At the HSE06 level, Ga1 O6 Sr2 Ta1 in I4/m, No. 87 (carriers: electrons) shows a minimum eigenvalue of the non-SOC HSE06 electron effective mass tensor of 1.00 mₑ, an electron effective mass m* along the axis of largest mass (HSE06 hybrid functional, spin-orbit effects excluded) of 1.75 mₑ, an assured electron DOS mass m_de calculated with the HSE06 hybrid functional neglecting spin–orbit coupling of 2.82 mₑ, an n-type Fermi surface complexity factor N_v*K* (HSE06 without SOC) of 2.9, an assured N_v*K* for electrons (HSE06 w/o SOC) of 2.9 and a minimum vertical separation between the two lowest conduction bands near the CBM (HSE06 without SOC) of 0.00 eV.